Simulation summary

PBEsol ΔSCF on HSE06 geometries gives a Si atom (bonded to 3 Si at 2.35 to 2.63 Å and 1 Ge at 2.40 Å; 2.1 Å from the defect's centre; 2.1 Å into the Si0.5Ge0.5 from the interface) at a Ge vacancy (charge -2; 3.5 Å into the Si0.5Ge0.5 from the interface) in a stack of coherent epitaxial Si<sub>0.5</sub>Ge<sub>0.5</sub> film on Si(001) (remark: atoms' shifts narrowly missed their lab check; one small model of the interface; the frozen core made Si's shifts 12% too large in test molecules) a ΔBE (Si 2p, same atom, with defect minus without) of -0.61 eV, an initial-state contribution to the Si 2p core-level shift relative to the same atom without the defect of -0.42 eV and a final-state relaxation contribution to the Si 2p BE shift vs. the same atom with no defect of -0.19 eV.
PBEsol ΔSCF on HSE06 geometries gives a Si atom (bonded to 4 O at 1.61 to 1.67 Å; 4.1 Å from the defect's centre; 1.2 Å into the amorphous SiO2 from the interface) at an O vacancy with added N (charge +5; 0.9 Å into the amorphous InGaZnO4 from the interface) in a stack of SiO<sub>2</sub> on InGaZnO<sub>4</sub> (both amorphous) (remark: atoms' shifts narrowly missed their lab check; one small model of the interface; includes a wider rearrangement of the stack; an unsure alignment; atoms move off their sites; the frozen core made Si's shifts 12% too large in test molecules) a Si 2p XPS peak shift toward higher binding energy from the average position inside the amorphous SiO<sub>2</sub> before the defect is introduced of 0.67 eV, a Si 2p ΔBE (initial-state part, ref. mean BE inside a-SiO<sub>2</sub> without the defect) of 1.10 eV and a Si 2p final-state shift, referenced to the mean peak position in the interior of the pristine amorphous SiO<sub>2</sub> of -0.43 eV.
HSE06 ΔSCF on r2SCAN geometries gives the C–Si complex (C<sub>P</sub>–Si<sub>In</sub>) in zinc-blende InP (charge 0, atom: Si with 1 C at 1.87 Å and 3 P at 2.35 Å, part of the defect) (remark: such values missed their lab check; one k-point can split like atoms by about 0.3 eV; the frozen core may make Si's shifts 10 to 20% too large) a Si 2p core-level shift with respect to Si_In in the +1 charge state of -0.41 eV.
PBEsol ΔSCF on HSE06 geometries gives a Si atom (bonded to 1 O at 1.70 Å and 2 Si at 2.42 to 2.43 Å; 0.0 Å from the defect's centre; 0.1 Å into the Si from the Si/SiO2 interface at the channel's lower face) at a Si dangling bond (backed by two Si and one O) (charge -1; 0.1 Å into the Si from the Si/SiO2 interface at the channel's lower face) in a stack of Hf<sub>0.5</sub>Zr<sub>0.5</sub>O<sub>2</sub>/SiO<sub>2</sub>/Si(001) (remark: atoms' shifts narrowly missed their lab check; one small model of the interface; the frozen core made Si's shifts 12% too large in test molecules) a Si 2p BE shift (zero at the mean line inside defect-free Si) of -0.42 eV, a silicon 2p chemical shift excluding final-state screening, referred to the average photoemission line inside the Si without the defect of -0.71 eV and a screening contribution to the Si 2p binding-energy shift with respect to the average inside the silicon without the defect of 0.29 eV.
HSE06 ΔSCF predicts that a Si atom (bonded to 2 O at 1.60 to 1.61 Å, 1 N at 1.84 Å and 1 Si at 2.48 Å; 1.5 Å from the defect's centre; 0.9 Å into the amorphous SiO2 from the interface) at an O vacancy (charge 0; 1.4 Å into the amorphous SiO2 from the interface) in a stack of SiO<sub>2</sub>/GaN(1-100) interface (remark: atoms' shifts narrowly missed their lab check; one small model of the interface; the frozen core made Si's shifts 12% too large in test molecules) has a ΔBE (Si 2p, same atom, with defect minus without) of -0.63 eV.
r2SCAN ΔSCF on HSE06 geometries gives a Si atom (bonded to 3 Si at 2.34 to 2.39 Å; 0.0 Å from the defect's centre; 0.8 Å into the Si from the interface) at a Si dangling bond (backed by three Si, a centre of the Pb family) (charge -1; 0.8 Å into the Si from the interface) in a stack of SiO<sub>2</sub> film on the Si(001) substrate (remark: atoms' shifts narrowly missed their lab check; one small model of the interface; the frozen core made Si's shifts 12% too large in test molecules) a Si 2p BE shift (zero at the mean line inside defect-free Si) of -1.25 eV.
HSE06 ΔSCF gives a Si atom (bonded to 3 Si at 2.36 to 2.39 Å and 1 Ge at 2.48 Å; 3.7 Å from the defect's centre; 7.4 Å into the Si0.75Ge0.25 from the Si0.75Ge0.25/SiO2 interface at the channel's upper face) at a Si vacancy (charge -1; spin moment 1 μB; 7.3 Å into the Si0.75Ge0.25 from the Si0.75Ge0.25/SiO2 interface at the channel's upper face) in a stack of HfO<sub>2</sub>/SiO<sub>2</sub> dielectric stack on the (001) surface of Si<sub>0.75</sub>Ge<sub>0.25</sub> constrained in plane to the Si lattice constant (remark: atoms' shifts narrowly missed their lab check; one small model of the interface; the alloy is an ordered stand-in; the mean of any spin-split line; the frozen core made Si's shifts 12% too large in test molecules) a Si 2p binding energy shift referenced to the average in the interior of defect-free Si<sub>0.75</sub>Ge<sub>0.25</sub> of -0.39 eV.
HSE06 ΔSCF gives a Si atom (bonded to 1 H at 1.47 Å, 2 O at 1.61 to 1.62 Å and 1 N at 1.72 Å; 1.9 Å from the defect's centre; 4.6 Å into the amorphous Si4O5N2 from the other interface) at an O vacancy (charge +1; spin moment 1 μB; 4.7 Å into the amorphous Si4O5N2 from the interface) in a stack of Si<sub>4</sub>O<sub>5</sub>N<sub>2</sub> film on the Si(001) substrate (remark: atoms' shifts narrowly missed their lab check; one small model of the interface; the mean of any spin-split line; atoms move off their sites; a bond of the stack has broken; the frozen core made Si's shifts 12% too large in test molecules; includes this model's interface dipole) a Si 2p BE shift (zero at the mean line inside defect-free Si) of 3.33 eV.